When the mean spectrum of 8 random O atoms in amorphous 3:1:1 indium-gallium-zinc oxide (defect-free, melt-quenched sample 7, broadened by 1 eV, energy scale aligned to the experimental peak of ZnO) is calculated with LAK with a full core hole on r2SCAN geometries (remark: such values missed their lab check; a learned potential made the glass), the onset of the O K-edge absorption (where the cross-section reaches 0.25 Mb) is 531.81 eV, the centroid of the O K-edge absorption (over 528 to 548 eV) is 538.49 eV and the peak energy of the O K-edge absorption (the only peak) is 533.9 eV.

We ran rev-vdW-DF2//r2SCAN+rVV10 on the reaction O-H* + AlMe3 → O-AlMe2* + CH4 (first ligand exchange) on Si(111), with one OH on each top Si atom (periodic cell with a 1.15 nm² cross section) (remark: not checked against measurements; includes a rearrangement after desorption) and found that its desorption energy of the gaseous product is -0.21 eV.